{"compound": "interstitial H in amorphous InGaZnO4", "system": "168-atom sample no. 7", "method": "r²SCAN", "remark": "a learned potential made the glass; not checked against measurements", "average site energy over all O sites, referenced to the lowest-energy configuration found, q = +1 [eV]": 0.82, "SD of the energy over all O sites, q = +1 [eV]": 0.39}
{"compound": "an O vacancy in amorphous In-Ga oxide (In:Ga = 3:1)", "system": "180-atom sample no. 6", "method": "r²SCAN", "remark": "a learned potential made the glass; not checked against measurements", "mean energy over all O sites relative to the most stable form found, charge +2, each only locally relaxed [eV]": 1.25, "standard deviation of the energy over all O sites at charge +2, each only locally relaxed [eV]": 0.67}